r2SCAN run on ScPdPtIn intermetallic [F-43m] finished: CIELAB lightness = 70, redness (a*) = 17, b* = 9, chroma C* = 19
r2SCAN+rVV10 run on Eu3InO [Pm-3m] finished: mean Eu Bader volume = 22.1 Å^3, mean In Bader volume = 44.9 Å^3, mean O Bader volume = 13.6 Å^3
r2SCAN run on Zr2Au4Zn3 intermetallic [C2/m] finished: energy width ΔE of the hyperbolic window = 0.00 eV, mean ε2 over 800–2500 nm (interband only, no Drude term) = 33
r2SCAN+rVV10 run on Sr2AgBiS4 (strontium silver bismuth sulfide) [P2/m] finished: volume = 24.6 Å³ per atom